Simulation summary

[r²SCAN] ScHfFeIr [F-43m, #216]: electrons per atom (filled shells, Sc 3d) = 1.9, band centre from the Fermi level (filled shells, Sc 3d) = -2.35 eV, electrons per atom (filled shells, Hf 5d) = 3.1, band centre from the Fermi level (filled shells, Hf 5d) = -2.61 eV, electrons per atom (filled shells, Fe 3d) = 7.0, band centre from the Fermi level (filled shells, Fe 3d) = -1.21 eV
[r²SCAN] Sr3Au2 [P4/mbm]: electrons per atom (filled shells, Au 5d) = 9.9, band centre from the Fermi level (filled shells, Au 5d) = -4.64 eV
[r²SCAN] CaAu3Al2 [Pnma]: electrons per atom (filled shells, Au 5d) = 9.7, band centre from the Fermi level (filled shells, Au 5d) = -5.26 eV, electrons per atom (filled shells, Al 3p) = 2.7, band centre from the Fermi level (filled shells, Al 3p) = -3.78 eV
[r²SCAN] La2Cu4SnGe3 [P-4m2, #115]: electrons per atom (filled shells, La 5d) = 2.3, band centre from the Fermi level (filled shells, La 5d) = -2.54 eV, electrons per atom (filled shells, La 4f) = 0.2, band centre from the Fermi level (filled shells, La 4f) = -1.80 eV, electrons per atom (filled shells, Cu 3d) = 9.7, band centre from the Fermi level (filled shells, Cu 3d) = -3.35 eV
[r²SCAN] SrCa2Sn9 [P4/mmm, #123]: electrons per atom (filled shells, Sn 5s) = 1.7, band centre from the Fermi level (filled shells, Sn 5s) = -6.88 eV, electrons per atom (filled shells, Sn 5p) = 2.7, band centre from the Fermi level (filled shells, Sn 5p) = -2.76 eV
[r2SCAN+rVV10] C19H13ClN2O2 [P-1]: electrons per atom (filled shells, C 2p) = 2.7, band centre from the valence band top (filled shells, C 2p) = -5.50 eV, electrons per atom (filled shells, H 1s) = 0.7, band centre from the valence band top (filled shells, H 1s) = -6.27 eV, electrons per atom (filled shells, O 2p) = 4.5, band centre from the valence band top (filled shells, O 2p) = -4.72 eV
[r²SCAN] Ba4CuAg3 [Pmm2, #25]: electrons per atom (filled shells, Ba 5p) = 6.0, band centre from the Fermi level (filled shells, Ba 5p) = -14.46 eV, electrons per atom (filled shells, Cu 3d) = 9.9, band centre from the Fermi level (filled shells, Cu 3d) = -2.67 eV, electrons per atom (filled shells, Ag 4d) = 9.9, band centre from the Fermi level (filled shells, Ag 4d) = -5.01 eV
[r²SCAN] Ti2NbMo [F-43m, #216]: electrons per atom (filled shells, Ti 3d) = 2.8, band centre from the Fermi level (filled shells, Ti 3d) = -1.36 eV, electrons per atom (filled shells, Nb 4d) = 4.4, band centre from the Fermi level (filled shells, Nb 4d) = -1.76 eV, electrons per atom (filled shells, Mo 4d) = 5.4, band centre from the Fermi level (filled shells, Mo 4d) = -1.77 eV
[r²SCAN] Ba2EuUO6 [P2_1/c, #14]: electrons per atom (filled shells, Ba 5p) = 5.9, band centre from the Fermi level (filled shells, Ba 5p) = -12.85 eV, electrons per atom (filled shells, Eu 5d) = 1.1, band centre from the Fermi level (filled shells, Eu 5d) = -4.10 eV, electrons per atom (filled shells, Eu 4f) = 6.3, band centre from the Fermi level (filled shells, Eu 4f) = -0.90 eV
[r²SCAN] CaRh3ZnGa [P-6m2]: electrons per atom (filled shells, Ga 4p) = 2.3, band centre from the Fermi level (filled shells, Ga 4p) = -3.26 eV
[r²SCAN] CaLa2MgCo [P4/mmm, #123]: electrons per atom (filled shells, La 5d) = 2.6, band centre from the Fermi level (filled shells, La 5d) = -1.58 eV, electrons per atom (filled shells, La 4f) = 0.2, band centre from the Fermi level (filled shells, La 4f) = -1.26 eV, electrons per atom (filled shells, Co 3d) = 8.0, band centre from the Fermi level (filled shells, Co 3d) = -1.78 eV
[r2SCAN+U] NaTlNpF6 [P-31c, #163]: electrons per atom (filled shells, Np 5f) = 3.6, band centre from the valence band top (filled shells, Np 5f) = -0.81 eV, electrons per atom (filled shells, F 2p) = 5.5, band centre from the valence band top (filled shells, F 2p) = -3.64 eV
[r²SCAN] Rh4Zn2SnGe [P4/mmm, #123]: electrons per atom (filled shells, Rh 4d) = 8.6, band centre from the Fermi level (filled shells, Rh 4d) = -2.81 eV, electrons per atom (filled shells, Zn 3d) = 10, band centre from the Fermi level (filled shells, Zn 3d) = -7.67 eV, electrons per atom (filled shells, Sn 5s) = 1.3, band centre from the Fermi level (filled shells, Sn 5s) = -8.99 eV
[r2SCAN+rVV10] NaBaScCl6 [P-31c]: electrons per atom (filled shells, Ba 5p) = 6.0, band centre from the valence band top (filled shells, Ba 5p) = -10.42 eV, electrons per atom (filled shells, Sc 3d) = 1.5, electrons per atom (filled shells, Cl 3p) = 5.6, band centre from the valence band top (filled shells, Cl 3p) = -1.06 eV
[r2SCAN+rVV10] Tl2CaPbBr6 [P2_1/c, #14]: electrons per atom (filled shells, Br 4p) = 5.5, band centre from the valence band top (filled shells, Br 4p) = -1.54 eV
[r2SCAN+rVV10] AgTe4Se7 [Cm]: electrons per atom (filled shells, Se 4p) = 4.4, band centre from the Fermi level (filled shells, Se 4p) = -3.28 eV
[r2SCAN+rVV10] Ca2IrGa [R3m, #160]: electrons per atom (filled shells, Ir 5d) = 8.4, band centre from the Fermi level (filled shells, Ir 5d) = -2.48 eV, electrons per atom (filled shells, Ga 4s) = 1.4, band centre from the Fermi level (filled shells, Ga 4s) = -6.94 eV, electrons per atom (filled shells, Ga 4p) = 2.6, band centre from the Fermi level (filled shells, Ga 4p) = -3.04 eV
[r²SCAN] MgHfF6 [R-3]: electrons per atom (filled shells, Hf 5d) = 1.4, band centre from the valence band top (filled shells, Hf 5d) = -2.20 eV, electrons per atom (filled shells, F 2p) = 5.6, band centre from the valence band top (filled shells, F 2p) = -1.26 eV
[r²SCAN] CaTiPt2Al [I-4m2]: electrons per atom (filled shells, Ti 3d) = 2.8, band centre from the Fermi level (filled shells, Ti 3d) = -2.45 eV, electrons per atom (filled shells, Pt 5d) = 9.0, band centre from the Fermi level (filled shells, Pt 5d) = -4.10 eV, electrons per atom (filled shells, Al 3p) = 2.4, band centre from the Fermi level (filled shells, Al 3p) = -3.52 eV
[r²SCAN] Sr3Pt7Sn2 [R-3m, #166]: electrons per atom (filled shells, Pt 5d) = 9.2, band centre from the Fermi level (filled shells, Pt 5d) = -3.26 eV, electrons per atom (filled shells, Sn 5s) = 1.5, band centre from the Fermi level (filled shells, Sn 5s) = -8.35 eV, electrons per atom (filled shells, Sn 5p) = 2.8, band centre from the Fermi level (filled shells, Sn 5p) = -4.32 eV
[r²SCAN] RhPd2Pt6 [C2/m, #12]: electrons per atom (filled shells, Rh 4d) = 8.1, band centre from the Fermi level (filled shells, Rh 4d) = -2.76 eV, electrons per atom (filled shells, Pd 4d) = 9.2, band centre from the Fermi level (filled shells, Pd 4d) = -2.92 eV, electrons per atom (filled shells, Pt 5d) = 8.9, band centre from the Fermi level (filled shells, Pt 5d) = -3.40 eV
[r2SCAN+rVV10] C10H10O5Pb [P-1, #2]: electrons per atom (filled shells, Pb 6s) = 1.9, band centre from the valence band top (filled shells, Pb 6s) = -5.24 eV, electrons per atom (filled shells, Pb 6p) = 0.9, band centre from the valence band top (filled shells, Pb 6p) = -3.71 eV, electrons per atom (filled shells, H 1s) = 0.6, band centre from the valence band top (filled shells, H 1s) = -5.49 eV
[r²SCAN] BaCu2Al2 [I4/mmm, #139]: electrons per atom (filled shells, Ba 5p) = 6.0, band centre from the Fermi level (filled shells, Ba 5p) = -13.42 eV, electrons per atom (filled shells, Cu 3d) = 9.8, band centre from the Fermi level (filled shells, Cu 3d) = -3.27 eV, electrons per atom (filled shells, Al 3p) = 2.6, band centre from the Fermi level (filled shells, Al 3p) = -2.78 eV
[r²SCAN] LaNiZn2Al [Imm2, #44]: electrons per atom (filled shells, Zn 3d) = 9.9, band centre from the Fermi level (filled shells, Zn 3d) = -7.33 eV, electrons per atom (filled shells, Al 3p) = 2.8, band centre from the Fermi level (filled shells, Al 3p) = -2.75 eV
[r²SCAN] LaScSi3 [Cmcm, #63]: electrons per atom (filled shells, Si 3p) = 2.9, band centre from the Fermi level (filled shells, Si 3p) = -3.69 eV
[r²SCAN] Sc3HfP4 [Cmmm, #65]: electrons per atom (filled shells, Sc 3d) = 1.8, electrons per atom (filled shells, Hf 5d) = 2.9, electrons per atom (filled shells, P 3p) = 4.0, band centre from the Fermi level (filled shells, P 3p) = -3.43 eV
[r²SCAN] ScNbSnC [P63mc]: electrons per atom (filled shells, Sc 3d) = 1.9, band centre from the Fermi level (filled shells, Sc 3d) = -2.61 eV, electrons per atom (filled shells, Nb 4d) = 4.1, band centre from the Fermi level (filled shells, Nb 4d) = -3.10 eV, electrons per atom (filled shells, Sn 5s) = 1.4, band centre from the Fermi level (filled shells, Sn 5s) = -7.72 eV
[r²SCAN] NaTl-type LiCd [Fd-3m]: electrons per atom (filled shells, Cd 4d) = 10, band centre from the Fermi level (filled shells, Cd 4d) = -9.05 eV
[r²SCAN] La2Mg3 [P4/mmm, #123]: electrons per atom (filled shells, La 5d) = 2.8, band centre from the Fermi level (filled shells, La 5d) = -1.11 eV, electrons per atom (filled shells, La 4f) = 0.1, band centre from the Fermi level (filled shells, La 4f) = -0.63 eV
[r2SCAN+rVV10] BiAuS2 [Cm, #8]: electrons per atom (filled shells, Bi 6s) = 1.9, band centre from the valence band top (filled shells, Bi 6s) = -10.29 eV, electrons per atom (filled shells, Bi 6p) = 2.3, electrons per atom (filled shells, Au 5d) = 9.5, band centre from the valence band top (filled shells, Au 5d) = -3.24 eV, electrons per atom (filled shells, S 3p) = 4.6
[r2SCAN+U+rVV10] NiTeO4 [Imma, #74]: electrons per atom (filled shells, Ni 3d) = 8.2, band centre from the valence band top (filled shells, Ni 3d) = -2.67 eV, electrons per atom (filled shells, Te 5s) = 0.7, band centre from the valence band top (filled shells, Te 5s) = -10.55 eV, electrons per atom (filled shells, Te 5p) = 1.3, band centre from the valence band top (filled shells, Te 5p) = -6.30 eV
[r²SCAN] TbTiGe [I4/mmm, #139]: electrons per atom (filled shells, Tb 5d) = 2.2, band centre from the Fermi level (filled shells, Tb 5d) = -1.84 eV, electrons per atom (filled shells, Ti 3d) = 2.8, band centre from the Fermi level (filled shells, Ti 3d) = -1.45 eV, electrons per atom (filled shells, Ge 4s) = 1.4, band centre from the Fermi level (filled shells, Ge 4s) = -8.57 eV